- beta-ZrF4 (100), ligand transfer F* + Zn(CH3)2 → CH3* + ZnF(CH3), which hands CH3 to a top Zr atom (originally bonded to 6 F), simulation cell with a 1.54 nm² cross-section parallel to the surface: r²SCAN+rVV10 (remark: this method missed its lab check on barriers; the saddle covers only part of the step; the saddle may be that of another motion) intrinsic barrier from the adsorbed state 0.07 eV, energy of the transition state relative to the isolated reactants -0.59 eV, reverse activation barrier relative to the adsorbed products 0.13 eV, overall barrier height with desorption, max(E_j − E_i) for state j after state i 1.96 eV
- Cl on O's site in amorphous Ga-Zn oxide (Ga:Zn = 1:1): r2SCAN meta-GGA (remark: a learned potential made the glass; not checked against measurements; some of its traps are shallow in r2SCAN, and may ionise in a larger cell) std. dev. of the charge-state transition level ε(+1/-1) over sites 0.21 eV
- isolated Pd adatom at the A step of stepped Cu(111) (square microfacet): RPBE E(step foot) − E(terrace) -0.671 eV
- HfZrO4 (HZO) in Pc, nearest-neighbor V(O)–Y(Zr) pair, polar orthorhombic phase, Hf and Zr in alternate (001) planes, charge 0, spin 1/2, on the O site with 1 Hf and 2 Zr at a mean 2.11 Å, about C1 symmetry, nucleus: Hf with 6 O at 2.03 to 2.20 Å, with the most spin: HSE06 hybrid DFT (remark: the isotropic part lacks core polarization) smallest-magnitude principal value of the ¹⁷⁷Hf hyperfine tensor 123 MHz, intermediate-magnitude principal value of the ¹⁷⁷Hf hyperfine tensor 124 MHz, principal component of A(¹⁷⁷Hf) with the largest absolute value 154 MHz